Computed values

We ran r2SCAN for the defects, against the other code's G0W0 band edges on LiNbO3-type ZnSnO3 and found that its p-type Fermi-level pinning energy relative to the G₀W₀ valence band maximum is 2.23 eV and its n-type dopability limit EC − EF (EC from one-shot GW) is -0.80 eV. We ran r2SCAN for the defects, against the other code's G0W0 band edges on rocksalt BaO (Fm-3m) and found that its p-type Fermi-level pinning energy relative to the G₀W₀ valence band maximum is 0.72 eV and its n-type dopability limit EC − EF (EC from one-shot GW) is -0.63 eV. When BiScO4 (bismuth scandium oxide) (P2/c) is calculated with r2SCAN for the defects, against the other code's G0W0 band edges, the p-type Fermi-level pinning energy relative to the G₀W₀ valence band maximum is 1.75 eV and the n-type dopability limit EC − EF (EC from one-shot GW) is 0.02 eV. When ZnGaAlO4 (zinc gallium aluminum oxide) (Imma) is calculated with r2SCAN for the defects, against the other code's G0W0 band edges, the p-type Fermi-level pinning energy relative to the G₀W₀ valence band maximum is 2.73 eV and the n-type dopability limit EC − EF (EC from one-shot GW) is 0.41 eV.